Simulation summary

formula; symmetry; case; theory; result
LiSc3Zn4; Im-3m; -; r2SCAN; formation energy per atom -0.3 eV per atom
CsNbSe2; P6_3/mmc, #194; -; r²SCAN+rVV10; volume per atom 25 Å³/atom
Th2SiTe2; R-3m, #166; -; HSE06; theoretical min. direct gap 0.41 eV
Sr3LaMnCrO8; Amm2, #38; -; r²SCAN+U; formation energy per atom -3.0 eV per atom
Ba3Bi2O8; C2/c, #15; spin polarization neglected; r2SCAN; theoretical energy band gap 1.9 eV
Y4Al3Cr3F30; R-3, #148; -; r2SCAN; volume per atom 14 Å³/atom
Li2YAu4; I4/mmm, #139; -; r2SCAN; bulk elastic modulus 92 GPa
CaZr20Nb6N27; C2/m, #12; -; r2SCAN; "G 162 GPa; elastic modulus (E) 405 GPa"